When the Σ25 (710)[001] symmetric tilt grain boundary in fcc Rh is calculated with r2SCAN + Landauer transport (remark: this method missed its lab check), the specific resistance is 0.262 fΩ m², the mean electron reflection probability is 38.4 % and the Landauer conductance per area is 1.467 ×10¹⁵ S/m².

When the bcc Nb(110) / fcc Rh(111) junction (listed from the bottom up, matched at 9:11 surface cells, strained by up to 0.3%, each crystal's close-packed rows turned from the last one's by 5°) is calculated with LAK + Landauer transport (remark: the same calculation in r2SCAN missed its lab check; an idealized interface), the specific resistance is 0.832 fΩ m², the mean electron reflection probability (incident from the lower Nb) is 59.1 %, the mean electron reflection probability (incident from the upper Rh) is 66.2 % and the Landauer conductance per area is 0.7532 ×10¹⁵ S/m².

When the Σ3 (110) twist grain boundary in fcc Ir is calculated with PBEsol + Landauer transport (remark: the same calculation in r2SCAN missed its lab check), the specific resistance is 0.600 fΩ m², the mean electron reflection probability is 54.9 % and the Landauer conductance per area is 0.9153 ×10¹⁵ S/m².

We ran PBEsol + Landauer transport on the Σ27 (552)[1-10] symmetric tilt grain boundary in CsCl-type NiAl (remark: the same calculation in r2SCAN missed its lab check on pure metals' clean boundaries) and found that its specific resistance is 0.970 fΩ m², its mean electron reflection probability is 50.6 % and its Landauer conductance per area is 0.5222 ×10¹⁵ S/m².

When the L1_2 Al3Sc(111)/F/L1_2 Al3Sc(111) junction with 8.1 F atoms/nm² (layers from bottom to top, close-packed rows in parallel, the two leads related by a twin) is calculated with PBEsol + Landauer transport (remark: the same calculation in r2SCAN missed its lab check on sharp joins of pure metals; an idealized interface; a lower structure may exist), the specific resistance is 2.60 fΩ m², the mean electron reflection probability is 58.4 % and the Landauer conductance per area is 0.2249 ×10¹⁵ S/m².

When the hcp Ru(0001) / 2 atomic planes of bcc Mo(110) / hcp Ru(0001) junction (bottom-up layer order, 15:14:15 surface meshes in the common cell, largest strain 1.8%, in-plane misorientation of close-packed rows 11° between layers 1 and 2 and 11° between layers 2 and 3) is calculated with LAK + Landauer transport (remark: the same calculation in r2SCAN missed its lab check on sharp joins of pure metals; an idealized interface), the specific resistance is 1.05 fΩ m², the mean electron reflection probability is 63.8 % and the Landauer conductance per area is 0.6087 ×10¹⁵ S/m².

When the Σ21 (4-21)[11-2] symmetric tilt grain boundary in rock-salt TaC is calculated with LAK + Landauer transport (remark: the same calculation in r2SCAN missed its lab check on pure metals' clean boundaries), the specific resistance is 1.82 fΩ m², the mean electron reflection probability is 66.3 % and the Landauer conductance per area is 0.3644 ×10¹⁵ S/m².

We ran PBEsol + Landauer transport on the bcc V(110) / bcc Mo(110) junction (listed from the bottom up, strained by up to 2.8%, close-packed rows parallel) (remark: the same calculation in r2SCAN missed its lab check; an idealized interface) and found that its specific resistance is 0.538 fΩ m², its mean electron reflection probability (incident from the lower V) is 58.6 %, its mean electron reflection probability (incident from the upper Mo) is 33.0 % and its Landauer conductance per area is 0.8502 ×10¹⁵ S/m².

When the antiphase boundary on (0 0 1) with displacement vector 1/2[1 0 0] in fluorite PtAl2 is calculated with LAK + Landauer transport (remark: the same calculation in r2SCAN missed its lab check on pure metals' clean boundaries), the specific resistance is 0.506 fΩ m², the mean electron reflection probability is 32.0 % and the Landauer conductance per area is 0.6317 ×10¹⁵ S/m².

When the Σ11 (113)[1-10] symmetric tilt grain boundary in rock-salt HfN is calculated with PBEsol + Landauer transport (remark: the same calculation in r2SCAN missed its lab check on pure metals' clean boundaries), the specific resistance is 4.48 fΩ m², the mean electron reflection probability is 83.5 % and the Landauer conductance per area is 0.1863 ×10¹⁵ S/m².

When the (20-25) twin boundary in WC-type TaN is calculated with PBEsol + Landauer transport (remark: the same calculation in r2SCAN missed its lab check on pure metals' clean boundaries; sensitive to the cell, as the crystal has few channels), the specific resistance is 85.7 fΩ m², the mean electron reflection probability is 74.9 % and the Landauer conductance per area is 0.008737 ×10¹⁵ S/m².

When the interface between bcc W(110) and CsCl-structured RhAl(110) (listed bottom to top, common cell with 11:6 surface unit cells, peak strain 0.9%, successive crystals' close-packed directions rotated 9°) is calculated with LAK + Landauer transport (remark: the same calculation in r2SCAN missed its lab check on sharp joins of pure metals; an idealized interface), the specific resistance is 4.31 fΩ m², the mean electron reflection probability (incident from the lower W) is 77.8 %, the mean electron reflection probability (incident from the upper RhAl) is 59.2 % and the Landauer conductance per area is 0.1591 ×10¹⁵ S/m².